Simulation summary

We ran DFT (PBEsol) on In2Zn3O6 (space group R3m, No. 160) and found that its hole effective mass m_h* harmonically averaged over directions is 0.697 m_0. We ran mBJ on ScGa4Al3N8 (space group Pm) (-2% uniaxial strain along [100]) and found that its computed band-gap energy is 3.73 eV. We ran PBE+D3(BJ) on SnSSe (space group P63mc, No. 186) (+0.75% biaxial strain in the (0001) plane) and found that its ε_⊥ (normal to the (0001) plane) is -0.595 %. We ran revPBE on Pd (space group Fm-3m) (at 2.5 GPa) and found that its electronic density of states near the Fermi level (within about 0.2 eV) is 2.086 states/eV per atom and its average Fermi velocity is 2.969 10⁵ m/s. When HgPbI4 (space group R-3m, No. 166) is calculated with PBE+D3(BJ), the electron band mass is 0.46 m_0. When Co2NiAl (space group I4/mmm) (+2.25% shear strain between [100] and [001]) is calculated with DFT (PBEsol), the magnetic moment per atom is 0.69 μB per atom. When VAlC2 (space group R3m, No. 160) is calculated with HSEsol, the computed min. direct gap is 2.092 eV. We ran DFT (PBE) on HfSi3O8 (space group P-4, No. 81) and found that its density is 2.893 g/cm³, its mean nearest-neighbor separation is 1.652 Å, its cell parameter a is 5.321 Å, its c lattice constant is 7.923 Å and its average Hf-site bond length (4 nearest neighbors) is 1.927 Å.